Calculated properties

compound; functional; result
hexagonal NbN(10-10)/monoclinic Ag2SiS3(001) interface; r²SCAN+rVV10; "shortest distance across 2.29 Å; interface dipole -0.0824 eV"
fcc Ag(110)/cubic Na2S(110) interface, coincidence cell 3; r²SCAN+rVV10; "shortest distance across 2.59 Å; interface dipole 1.27 eV"
P63/mmc Ti2InN(0001) on P-3m1 Li2CeN2(0001); r²SCAN+rVV10; "shortest distance across 3.02 Å; interface dipole 2.08 eV"
fcc Al(111)/rhombohedral BaGeF6(11-20) interface; r²SCAN+rVV10; "shortest distance across 2.80 Å; interface dipole 0.122 eV"
cubic NiAl(110)/orthorhombic OsAs2(001) interface; r²SCAN+rVV10; "shortest distance across 2.33 Å; interface dipole -0.125 eV"
P3121 BiPO4(10-10) on I41/a ZrGeO4(112); r²SCAN+rVV10; shortest distance across 2.11 Å
cubic Nb3Ge(100)/tetragonal BaSe3(001) interface; r²SCAN+rVV10; "shortest distance across 2.57 Å; interface dipole -2.30 eV"
tetragonal MnGa(101)/rhombohedral La4Ti3O12(01-12) interface; r²SCAN+rVV10; shortest distance across 1.94 Å